We ran HSE06-D3(BJ)//r2SCAN+rVV10 on the etch step (*Si)(*SiH)2SiBr + HBr(g) → (*SiH)2SiBr2 + *SiH (HBr breaking the Si-Si back bond) on (110) surface of silicon with every outermost atom terminated by a single hydrogen atom (1.25 nm² cell) (remark: r2SCAN+rVV10 missed its lab check on barriers) and found that its activation barrier (from the adsorbed state) is 2.32 eV, its transition-state energy (relative to the separated reactants) is 2.05 eV and its reverse barrier is 2.43 eV.
When the etch step (*O)SiF3 + HCl(g) → *OH + SiClF3(g) (HCl breaking the last Si-O back bond; once the site has reacted with 3 HF) on α-quartz SiO2(0001), fully dehydroxylated, Si–O–Si bridged (1.44 nm² cell) is calculated with RPBE//r2SCAN+rVV10 (remark: r2SCAN+rVV10 missed its lab check on barriers), the activation barrier (from the adsorbed state) is 1.45 eV, the transition-state energy (relative to the separated reactants) is 1.51 eV, the reverse barrier (from the adsorbed products) is 1.46 eV and the overall barrier (largest rise from any state to a later one, desorption included) is 1.51 eV.
When the ligand transfer F* + MoO2Cl2 → Cl* + MoO2FCl, which hands Cl to a top Zn atom (originally bonded to 4 F and 1 O) on fluorinated wurtzite ZnO(10-10), with 11.9 F per nm² (1.34 nm² cell) is calculated with HSE06-D3(BJ)//r2SCAN+rVV10 (remark: r2SCAN+rVV10 missed its lab check on barriers; a lower path may exist; other bonds change too; the surface is metastable, as it has a lower form), the activation barrier (from the adsorbed state) is 0.42 eV, the transition-state energy (relative to the separated reactants) is -0.50 eV and the reverse barrier (from the adsorbed products) is 0.01 eV.
When the etch step (*Ge)2(*GeH)GeF + F(g) → (*Ge)2GeF2 + *GeH• (F• breaking the Ge-Ge dimer bond) on Ge(100)(2×1)-H, one H atop each dimer atom (1.28 nm² cell) is calculated with r2SCAN+rVV10 (remark: this method missed its lab check on barriers; a barrierless path may exist; its electronic state is in doubt; semilocal DFT tends to lower or remove radicals' barriers), the activation barrier (from the start of the path) is 0.22 eV, the transition-state energy (relative to the separated reactants) is -2.98 eV and the reverse barrier is 0.43 eV.
We ran HSE06-D3(BJ)//r2SCAN+rVV10 on the reaction N-H* + Si(OMe)4 → N-Si(OMe)3* + MeOH (first ligand exchange) on β-Si3N4(0001) with 6.0 NH2 and 6.0 NH per nm² (1.50 nm² cell) (remark: r2SCAN+rVV10 missed its lab check on barriers; a higher saddle may lie on the way) and found that its activation barrier (from the adsorbed state) is 1.13 eV, its transition-state energy (relative to the separated reactants) is 0.41 eV, its reverse barrier (from the adsorbed products) is 0.78 eV and its overall barrier (largest rise from any state to a later one, desorption included) is 1.13 eV.
When the etch step (*GeH)(*Si)2Si(OH) + HF(g) → (*Si)2SiF(OH) + *GeH2 (HF breaking the Si-Ge dimer bond) on Si0.5Ge0.5(100) surface whose Si–Ge dimers bear OH on the Si end and H on the Ge end, on alternate sides of the row (at a site where one Si atom starts bonded to O at 1.66, Si at 2.35, Si at 2.37, Ge at 2.47 Å, 1.22 nm² cell) is calculated with r2SCAN+rVV10 (remark: this method missed its lab check on barriers; one random arrangement of the alloy), the activation barrier (from the adsorbed state) is 1.61 eV, the transition-state energy (relative to the separated reactants) is 0.92 eV and the reverse barrier is 2.49 eV.
We ran r2SCAN on r2SCAN+rVV10 geometries on the reaction Si-Si + NH3 → Si-NH2 + H-Si of one molecule with one Si-Si bond in silicon-rich hydrogenated amorphous silicon nitride (SiN:H) with 13% H (modelled as Si52N56H16) (mean over 3 typical bonds) (remark: barely checked against measurements; the glass is a bond-switching model; probably about 0.2 eV too low, to judge by coupled cluster on molecules; many such bonds gave no path; at some sites a higher saddle may lie on the way; at some sites it includes the molecule's move from another atom, where it may react more easily) and found that its activation barrier (from the molecule's lowest state beside the bond) is 2.02 eV.
We ran rev-vdW-DF2 on r2SCAN+rVV10 geometries on the reaction Ge-S + HBr → Ge-Br + H-S of one molecule with one Ge-S bond in glassy GeS2 (at one 2.35 Å bond picked for a low transition state, with the attacked Ge bonded to 2 S, and the leaving S to 2 Ge at an angle of 83° to the bond) (remark: barely checked against measurements; a learned potential made the glass; probably about 0.2 eV too low, to judge by coupled cluster on molecules; next to no barrier is left with zero-point energy) and found that its activation barrier (from the molecule's lowest state beside the bond) is 0.03 eV.
When the reaction SiH4(g) → SiH3* + H* (dissociative adsorption; SiH3 goes to the As atom and H to the In atom) at two bonded surface atoms (bare In and bare As) on bare InAs(110) (1.57 nm² cell) is calculated with rev-vdW-DF2//r2SCAN+rVV10 (remark: r2SCAN+rVV10 missed its lab check on barriers), the activation barrier (from the adsorbed state) is 1.29 eV, the transition-state energy (relative to the separated reactants) is 1.03 eV, the reverse barrier is 0.27 eV and the overall barrier (largest rise from any state to a later one) is 1.29 eV.
When the reaction O-H* + Zr(NMe2)4 → O-Zr(NMe2)3* + HNMe2 (first ligand exchange) on hydroxylated m-ZrO2(-111) surface bearing 2.3 terminal and 2.3 bridging OH plus 2.3 H2O per nm² (1.33 nm² cell) is calculated with ωB97M-V//r2SCAN+rVV10 (remark: r2SCAN+rVV10 missed its lab check on barriers; a barrierless path may exist; a lower path may exist; other bonds change too), the activation barrier (from the adsorbed state) is 0.03 eV, the transition-state energy (relative to the separated reactants) is -1.67 eV and the reverse barrier (from the adsorbed products) is 0.38 eV.
We ran HSE06-D3(BJ)//r2SCAN+rVV10 on the ligand transfer F* + AlCl(CH3)2 → CH3* + AlFCl(CH3), which hands CH3 to a top Mg atom (originally bonded to 5 F; already with 1 CH3 in place of as many F) on MgF2(110) (1.58 nm² cell) (remark: r2SCAN+rVV10 missed its lab check on barriers; no saddle was found; the ligand ends on another atom) and found that its activation barrier (from the adsorbed state) is 3.02 eV.
When the reaction O-H* + O-InMe2* → (O)2InMe* + CH4 (later ligand exchange; following O-H* + InMe3 → O-InMe2* + CH4; the grafted In is bonded to one O and one OH of the surface) on hydroxylated m-HfO2(-111) with 2.3 terminal and 2.3 bridging OH per nm² (1.31 nm² cell) is calculated with HSE06-D3(BJ)//r2SCAN+rVV10 (remark: r2SCAN+rVV10 missed its lab check on barriers), the activation barrier is 1.68 eV and the reverse barrier (from the adsorbed products) is 1.25 eV.
When the reaction GaCH3(g) + H* → GaH(CH3)* (insertion in a surface bond) at a surface N atom on H-terminated InN(000-1) (H on three top atoms in four, 1.30 nm² cell) is calculated with r2SCAN+rVV10 (remark: not checked against measurements), the activation barrier (from the adsorbed state) is 1.25 eV, the transition-state energy (relative to the separated reactants) is -0.40 eV and the reverse barrier is 1.10 eV.
We ran r2SCAN+rVV10 on the ligand transfer F* + HI → I* + HF, which hands I to a top In atom (originally bonded to 3 O and 3 F) on fluorinated bixbyite In2O3(111), with 3.4 F per nm² (1.78 nm² cell) (remark: this method missed its lab check on barriers; the reagent may bind far more strongly at the surface's O) and found that its activation barrier (from the adsorbed state) is 0.56 eV and its overall barrier (largest rise from any state to a later one, desorption included) is 1.12 eV.
When the ligand transfer F* + Zn(CH3)2 → CH3* + ZnF(CH3), which hands CH3 to a top Zr atom (originally bonded to 6 F) on (-111) face of β-ZrF4 (1.80 nm² cell) is calculated with r2SCAN+rVV10 (remark: this method missed its lab check on barriers), the activation barrier (from the adsorbed state) is 0.63 eV, the transition-state energy (relative to the separated reactants) is 0.09 eV, the reverse barrier (from the adsorbed products) is 0.05 eV and the overall barrier (largest rise from any state to a later one, desorption included) is 1.87 eV.
When the reaction MoF6 → MoF5* + F* (dissociative adsorption) on uncovered Cu(111) surface (0.88 nm² cell) is calculated with r2SCAN+rVV10 (remark: this method missed its lab check on barriers; a higher saddle may lie on the way; its electronic state is in doubt; the path was followed in a higher electronic state), the activation barrier (from the adsorbed state) is 0.88 eV, the transition-state energy (relative to the separated reactants) is -0.66 eV and the reverse barrier is 0.22 eV.
When the reaction GeH4(g) + NH2* → NH(GeH3)* + H2(g) (exchange with a surface group; the two bonds swap partners) at a surface Ga atom on otherwise clean (10-10)-oriented GaN surface (a neighbouring N bears H, 1.32 nm² cell) is calculated with r2SCAN+rVV10 (remark: not checked against measurements), the activation barrier (from an intermediate) is 0.97 eV, the transition-state energy (relative to the separated reactants) is -0.12 eV and the reverse barrier (from an intermediate) is 0.88 eV.